DFT results

| Crystal | Space group | Case | Functional | Remark | E_f [eV] |
|---|---|---|---|---|---|
| orthorhombic Cr3V | Cmcm | neutral v_Cr center (next to 4 Cr and 4 V), 32-atom cell, V-rich | DFT-HSE06 | doubtful: it includes the strain energy of another functional's geometry | 3.55 |
| trigonal CdHg5Te6 | P3m1 | neutral V_Te center (site 5 of 6), 36-atom cell, from the pure elements | PET-OMat-S (machine-learned potential) | - | 1.17 |